Simulation summary

Br₆SeTl₂ (Fm-3m, #225)
functional: r²SCAN
formation enthalpy: -0.68 eV per atom

ordered In₀.₅GaAl₀.₅Se₃ (R3, #146)
functional: PBE+D3(BJ)
formation enthalpy: -0.53 eV per atom

Li4SnO4 (P-1)
functional: PBEsol
formation enthalpy: -1.90 eV per atom

tetragonal ruthenium sesquisilicide (P-4c2, #116)
functional: PBEsol
formation enthalpy: -0.67 eV per atom

KMnW2O8 (P-1)
functional: PBE+U
formation enthalpy: -2.13 eV per atom

Ba₂LaNbO₆ (C2/m, #12)
functional: PBE+D3(BJ)
formation enthalpy: -3.09 eV per atom

TaW2Mo2C5 (P-6m2)
functional: PET-OMat-S (machine-learned potential)
formation enthalpy: -0.22 eV per atom

MoReSe4 (Cm)
functional: MACE-MPA-0 (machine-learned potential)
remark: doubtful: it includes the strain energy of another functional's geometry
formation enthalpy: -0.43 eV per atom

ordered AgTa₀.₅Nb₀.₅O₃ (R-3, #148)
functional: MACE-MPA-0+D3(BJ) (machine-learned potential)
formation enthalpy: -2.05 eV per atom

La2CoTiO6 (P4/mmm)
functional: PBEsol
formation enthalpy: -2.91 eV per atom

Al₆TaTi (Cmmm, #65)
functional: LAK
remark: doubtful: it includes the strain energy of another functional's geometry
formation enthalpy: -0.40 eV per atom

Bi₂NaSb₂Sc (Pm, #6)
functional: PBE
formation enthalpy: -0.31 eV per atom

GeS₄Sb₂ (R3m, #160)
functional: r²SCAN+rVV10
remark: doubtful: it includes the strain energy of another functional's geometry
formation enthalpy: -0.26 eV per atom

Ga4AsSb3 (P-4m2)
functional: PBE
formation enthalpy: -0.19 eV per atom

KLaSi₄ (Pmmm, #47)
functional: PBE
formation enthalpy: -0.21 eV per atom

Na2Se (P63/mmc)
functional: PBEsol
formation enthalpy: -0.93 eV per atom
measured: Na2Se (Fm-3m): formation enthalpy -343.2 kJ/mol

TmCo9Sn4 (I4/mcm)
functional: PBE
formation enthalpy: -0.02 eV per atom

ordered Sn₀.₅Ge₁.₅SiN₄ (Pm, #6)
functional: PBE
remark: doubtful
formation enthalpy: -0.26 eV per atom

HfO₆Pb₂Sn (P4/mmm, #123)
functional: revPBE
formation enthalpy: -1.81 eV per atom

RuSi (P-6m2)
functional: PBE
formation enthalpy: -0.46 eV per atom
measured: RuSi (phase not stated): formation enthalpy -67 kJ/mol (298 K)

ordered Ba₀.₅Sr₀.₅TiO₃ (Cm, #8)
functional: PBE
remark: doubtful: it includes the strain energy of another functional's geometry
formation enthalpy: -3.10 eV per atom

CNTaTi (P4/mmm, #123)
functional: r²SCAN+rVV10
remark: doubtful: it includes the strain energy of another functional's geometry
formation enthalpy: -1.26 eV per atom

Pb4PtO6 (R-3c)
functional: SevenNet-l3i5 (machine-learned potential)
formation enthalpy: -0.86 eV per atom

FeAs2O6 (Pmna)
functional: PBE+U
formation enthalpy: -1.59 eV per atom

PdWS4 (Imma)
functional: PET-OMat-S (machine-learned potential)
formation enthalpy: -0.29 eV per atom

ordered Sn₀.₅Ge₀.₅Sb₄Te₇ (P2/m, #10)
functional: LDA
formation enthalpy: -0.13 eV per atom

CsLiMoS4 (F-43m)
functional: vdW-DF-cx
remark: doubtful: it includes the strain energy of another functional's geometry
formation enthalpy: -0.90 eV per atom

ordered PdPtSe₀.₅S₀.₅Te (P3m1, #156)
functional: PBE
formation enthalpy: -0.20 eV per atom

NiAs-type nickel selenide
functional: PET-OMat-S (machine-learned potential)
formation enthalpy: -0.23 eV per atom
measured: NiSe (phase not stated): formation enthalpy -14.1 kcal/mol (298 K)

CMo₃N₄Ta₂ (P3m1, #156)
functional: PBE
formation enthalpy: -0.58 eV per atom

C₂N₃Nb₂W₃ (Pm, #6)
functional: AM05
formation enthalpy: -0.78 eV per atom

YScSi2O7 (C2/m), C2 order with 67% unlike pairs
functional: r²SCAN
formation enthalpy: -3.48 eV per atom